* hydroxylated anatase TiO2(001), with 4.7 terminal OH per nm², reaction (O)2Ti(NMe2)2* + H2O → (O)2Ti(NMe2)(OH)* + HNMe2 (co-reactant's ligand exchange; following O-H* + Ti(NMe2)4 → O-Ti(NMe2)3* + HNMe2 and then O-H* + O-Ti(NMe2)3* → (O)2Ti(NMe2)2* + HNMe2; the grafted Ti is bonded to two O of the surface), 1.28 nm² cell: transition-state theory on HSE06-D3(BJ)//r2SCAN+rVV10 (remark: r2SCAN+rVV10 missed its lab check on barriers; the starting fragment isn't quite the equation's) log10 of the reaction rate per free site in s⁻¹ from the gas at 1 Torr and 100 °C 0.9, log10 of the reaction rate per free site in s⁻¹ from the gas at 1 Torr and 200 °C 0.8, log10 of the reaction rate per free site in s⁻¹ from the gas at 1 Torr and 300 °C 0.8, log10 of the reaction rate per free site in s⁻¹ from the gas at 1 Torr and 400 °C 0.8
* amorphous indium zinc oxide with an atomic In:Zn ratio of 2:1, In atom (bonded to 5 O; 3.90 Å from the defect) at interstitial H (charge -1; as H on metal; nearest metals Zn at 1.7 Å, In at 2.0 Å, Zn at 2.5 Å, In at 3.1 Å and In at 3.3 Å): r²SCAN (remark: such values missed their lab check, which had only other elements; a learned potential made the glass; usually not the lowest form at this charge; includes a lasting rearrangement of the glass) C_Q (e²qQ/h) of ¹¹⁵In 189 MHz, asymmetry ηQ of the quadrupole coupling tensor 0.66
* α-cristobalite SiO2(101) slab bearing 4.9 single silanols (≡Si-OH) per square nanometer of surface, band of the Hf-O stretch of OH bonded to Ga and Hf (mixed with the skeletal bend at Ga bonded to two C and two O; one mode per cell) at the reacting site after the step Hf-O-H* + GaMe3 → Hf-O-GaMe2* + CH4 (earlier: HfCl4 binds at O-H and loses Cl as HCl, then H2O replaces the grafted group's Cl with OH, releasing HCl (three times)), 1.6 nm² surface cell: GGA-PBEsol (remark: the product may have lower forms) average bond length for the stretching mode 2.021 Å
* uncovered (110) face of molybdenum, band of the symmetric C-H stretch of CH2 bonded to C and Ru (mixed with the antisymmetric C-H stretch of CH3 bonded to C; 2 modes per cell) at the reacting site after the step Ru(dmbd)(CO)3 → Ru(dmbd)(CO)2* + CO* (dmbd = 2,3-dimethylbutadiene), 1.1 nm² surface cell: r2SCAN+rVV10 (remark: the product may have lower forms) average bond length for the stretching mode 1.085 Å, bond-projected interatomic force constant in Cartesian coordinates 32.2 eV/Å²
* gas-phase dissociative electron attachment e⁻ + AlCl3(PMe3) → AlCl3⁻ + PMe3: CCSD(T)//ωB97X-D3(BJ) (remark: not checked against measurements) thermodynamic threshold (T = 0 K) 0.22 eV
* amorphous indium zinc oxide with an atomic In:Zn ratio of 1:3, In atom (bonded to 5 O at 2.09 to 2.24 Å), quenched sample no. 7, free of defects: HSE06 on r2SCAN geometries (remark: such values missed their lab check, which had only other elements; a learned potential made the glass) C_Q (e²qQ/h) of ¹¹⁵In 371 MHz
* monoclinic zirconia, pair made of Cl substituting for O and a Zr vacancy, charge -1, on the O site with 3 Zr at 2.05 to 2.16 Å, atom: O with 1 Cl at 1.67 Å and 2 Zr at 2.17 to 2.36 Å, 1.7 Å from the defect: r²SCAN QTAIM atomic charge of O in the ground state -0.92 e, Bader charge difference Δq of O (defective minus pristine crystal) 0.38 e
* fluorinated monoclinic HfO2(001), with 7.6 bridging F per nm², Cl atom (bonded to Zr; one of 2 alike) of intact adsorbed ZrCl4, coverage 0.95 per nm²: PBEsol ΔSCF on r2SCAN+rVV10 geometries (remark: its lab check passed, but had no case like this; one of several forms of this termination; the surface is metastable, as it has a lower form) Cl 2p3/2 binding energy (referenced to the vacuum level of the adsorbate-free surface, calibrated to one measured line) 204.25 eV
* wurtzite AlN with Be on 25% of the cation sites and Sn on 25% of the cation sites, stress-free, one quasi-random Al24Be12Sn12N48 cell, lowest unconstrained path found for polarization reversal in 48 formula units: LDA (remark: not checked against measurements) energy barrier for polarization reversal 75.5 meV per formula unit
* reaction Hf(cyclo[CCHCHCHCH])CpCl2* → HfCpCl2* + cyclo[CCHCHCHCH]* on Si-terminated HfSi(210) (axes b < c < a): r2SCAN+rVV10//rev-vdW-DF2 (remark: this method puts whole depositions too far uphill; an adsorbate's ring lies on the surface, and has nearly left its metal) ΔrE for separately adsorbed species -0.82 eV
* gaseous Y(thd)3(C7H10N2) (C7H10N2 has SMILES CN(C)c1ccncc1), from the crystal with space group P21, 2 formula units per primitive cell, hypothetical packing copied from the Tb analogue: rev-vdW-DF2 permanent dipole moment 7.50 D, average Y-O bond distance 2.280 Å, average Y-N bond distance 2.524 Å
* vapor-phase conversion of RuHF4 and BH3 into RuH2F3 and BH2F by exchange of ligands: ωB97X-D3(BJ) (remark: a species has a lower, rearranged form; a species is a high-lying doublet, not what would really form) molar reaction entropy ΔrS at T = 298 K and p = 1 bar 23.3 J/(mol K), zero-point vibrational energy contribution to the heat of reaction 6.2 kJ/mol